Calculated properties

Q: What does PBEsol give for CdPSbSi [I2₁2₁2₁]?
A: The m_h* (harmonic average over directions) is 0.151 mₑ, the isotropic shear modulus μ (Hill approximation) is 29.00 GPa, the E_VRH is 75.37 GPa, the Hill-averaged Poisson ratio is 0.299 and the isotropic aggregate V_P is 4.561 km/s.

Q: What does WC give for AsLi₆Sb [P4/mmm] ((1,1) superlattice)?
A: The m_h* (harmonic average over directions) is 0.308 mₑ.

Task: estimate the PBEsol result for SSiTe [I2₁2₁2₁].
Answer: m_h* (harmonic average over directions) 0.623 mₑ, isotropic shear modulus μ (Hill approximation) 14.96 GPa, E_VRH 36.53 GPa, highest Γ-point phonon frequency of the simulation cell 499.8 1/cm, energy of mixing ΔE_mix (reference states: SiS₂ and SiTe₂, both in space group I4̄2d) 32.28 meV/atom and Hill-averaged Poisson ratio 0.221

Task: estimate the r2SCAN result for Ca₄SSe₅Sn₂ [C2].
Answer: m_h* (harmonic average over directions) 0.269 mₑ, highest Γ-point phonon frequency of the simulation cell 225.1 1/cm and energy of mixing ΔE_mix (reference states: Ca₂SnS₃ and Ca₂SnSe₃, both in space group Immm) 3.912 meV/atom